First-principles data

1. Si(110) surface with all other sites capped by H, band of the Si-H stretch of SiH bonded to three Si (3 modes per cell) at the reacting site after the step BH3(g) → BH2* + H* (at two bonded surface atoms (bare Si and bare Si)), slab model with a cell area of 1.3 nm²: DFT (PBEsol) (remark: not checked against measurements; the product may have lower forms; rough, from few k-points) absolute IR intensity A per cell (E ∥ surface, both directions summed) 160 km/mol
2. the gas-phase dissociation InMe2(Me-amd)⁻ (rearranged) → InMe2⁻ + Me-amd, Me-amd: N,N'-dimethylacetamidinato: ωB97M-V//ωB97X-D3(BJ) (remark: not checked against measurements; the ion is at best metastable) 0 K dissociation energy 2.05 eV
3. one N atom replacing one O atom in a-InGaZnO$_4$ at a reduced density of 5.24 g/cm³: HISS (remark: a learned potential made the glass; not checked against measurements, and a related check on crystals missed) std. dev. of ΔE$_r$ among sites (O vacancy filling, reactant ½N$_2$, charge state 0 to -1, Fermi level at the CB minimum) 0.58 eV, std. dev. of ΔE$_r$ among sites (O vacancy filling, reactant ½N$_2$, charge state +2 to -1, Fermi level at the CB minimum) 0.56 eV
4. aqueous complex formation ([Co(H$_2$O)$_6$]^2+ + HO$_2$^- = [Co(HO$_2$)(H$_2$O)$_5$]^+ + H$_2$O), ligand, in any protonation state: peroxide: r2SCAN-D4/SMD//B3LYP-D4 with no outer waters (remark: the same calculation in ωB97M-V/SMD missed its lab check; the method's mean absolute error on like measurements is 8.8 log units) log₁₀ K$_{bind}$ (25 °C) 14.3
5. gaseous WO2(OMe)2⁻, doublet, anion of: dimethoxodioxotungsten: ωB97X-D3(BJ) W Hirshfeld charge 0.61 e, Hirshfeld charge on each terminal O atom bonded to the central W -0.49 e, min. Hirshfeld charge, single OCH3 ligand -0.34 e, max. Hirshfeld charge per OMe ligand -0.29 e, Hirshfeld atomic spin population of tungsten 0.82, spin population (Hirshfeld) of each terminal oxygen attached to the central tungsten 0.01
6. disilicon dinitride oxide (Cmc2$_1$, orthorhombic), V$_\text{N}$–C$_\text{N}$ complex, charge -1, spin 1/2, about C1 symmetry, nucleus: N with 3 Si at 1.70 to 1.77 Å, 4.47 Å from the atom with the most spin: r2SCAN on HSE06 geometries e²Qq/h (¹⁴N) -2.02 MHz, integrated spin magnetization in the atom's Voronoi volume 0.059 electrons
7. β-silicon nitride (P6$_3$/m, hexagonal), point defect Zn$_\text{Si}$, total magnetic moment 2 μB for q = 0 and 1 μB for q = -1: HISS mass-weighted displacement ΔQ between charge states 0 and -1 1.24 amu^½ Å, max. atomic displacement, 0/-1 0.10 Å
8. gallium antimonide, point defect Na$_\text{i}$: DD-RSH-CAM + a hydrogenic model with r2SCAN's band mass (remark: an unsure finite-size correction; a lower state may be missing; spin-orbit coupling matters here, and is left out; this method missed its lab check) (+/0) CTL above the VBM 1.01 eV, (+/0) CTL below the CBM 0.00 eV
9. transition state for HfI$_4$ + SiH$_3$NHSiH$_3$ → Hf(N(SiH$_3$)$_2$)I3 + HI in the gas phase, singlet path; second reactant: a molecular model of an imide bridge; surface modeled: silicon nitride: ωB97X-D3(BJ) (remark: another of the model's groups binds in the highest saddle, which may lie too low) d(H–I) of the forming bond 1.68 Å, BO_Mayer(H–I) of the forming bond 0.80
10. α-cristobalite SiO$_2$(101) surface with 4.9 single silanol groups per nm², band of the O-H stretch of weakly hydrogen-bonded OH bonded to Hf and Si (one mode per cell) at the reacting site after the step Hf-O-H* + HfCl4 → Hf-O-HfCl3* + HCl (earlier: HfCl4 binds at O-H and loses Cl as HCl, then H2O replaces the grafted group's Cl with OH, releasing HCl (three times)), slab model with a cell area of 1.6 nm²: DFT (PBEsol) (remark: not checked against measurements; the product may have lower forms) infrared band strength per cell for out-of-plane polarisation 23 km/mol
11. an isolated pair of neutral As and Ta atoms, lowest electronic state found, the interaction energy over the bare nuclei's repulsion: scalar-relativistic r2SCAN (remark: not checked against measurements; lacks spin-orbit coupling, which matters here) ratio of the interatomic potential to the unscreened nuclear Coulomb repulsion at 1 Å 0.00531, ratio of the interatomic potential to the unscreened nuclear Coulomb repulsion at 1.1 Å 0.00370, ratio of the interatomic potential to the unscreened nuclear Coulomb repulsion at 1.2 Å 0.00257, ratio of the interatomic potential to the unscreened nuclear Coulomb repulsion at 1.3 Å 0.00177, ratio of the interatomic potential to the unscreened nuclear Coulomb repulsion at 1.4 Å 0.00119, ratio of the interatomic potential to the unscreened nuclear Coulomb repulsion at 1.5 Å 0.000785
12. wurtzite AlN containing 50 at.% gallium relative to total cations, unstressed, one Al$_{24}$Ga$_{24}$N$_{48}$ SQS, uniform polarity inversion across the flat-layer hexagonal state: r2SCAN meta-GGA (remark: not checked against measurements) switching barrier E$_b$ 403.4 meV per formula unit, energy difference between the reversed and initial states at fixed dopant positions 0.0 meV per formula unit
13. Ta adatom on suspended single-layer 1H-MoS$_2$ with a single Nb_Mo substitution: HSE06+rVV10 on r2SCAN+rVV10 geometries (remark: not checked against measurements; a trap on the path costs more to leave; assumes that the spin changes freely) out-of-plane migration barrier through the layer from the landing site 1.22 eV
14. clean (2×1)-reconstructed Si$_{0.75}$Ge$_{0.25}$(001) under −1.0% epitaxial strain, matched to Si, reaction C (adatom) + Si (top layer) → C (top layer) + Si (adatom) (an adatom's exchange into the top layer), 2.36 nm² simulation cell: r2SCAN+rVV10 (remark: one random arrangement of the alloy) lower limit of the transition-state imaginary frequency 112 1/cm
15. Ta on Mo's site beside a vacancy of Te in free-standing monolayer 2H-MoTe2: r2SCAN+rVV10 (remark: not checked against measurements) complex binding energy for neutral pair from neutral constituents (isolated defects minus complex) 0.17 eV
16. one W atom on free-standing graphene with a six-atom hole (one ring) whose 6 rim atoms each carry one H, at the transition state for passing through: r2SCAN+rVV10 energy required to deform the sheet 3.34 eV